Simulation summary

Ti(OiPr)4 adsorbed on fluorinated bixbyite In2O3(111), with 3.4 bridging F per nm², molecularly adsorbed at 0.56 per nm² / r2SCAN+rVV10 (remark: a bond of the surface opens) / E_def(surface) 0.38 eV / E_def(adsorbate) 0.83 eV / interaction energy (E_int) of the distorted fragments, adsorbate and surface -4.13 eV / non-local van der Waals contribution to the adsorption energy -1.01 eV
MgCp2 adsorbed on bare RuAl(110), molecularly adsorbed at 1.00 per nm² / r2SCAN+rVV10 (remark: partly dissociated, with a bond stretched by over 18%; at best metastable, as a reacted form is lower in r2SCAN+rVV10) / E_def(surface) 0.22 eV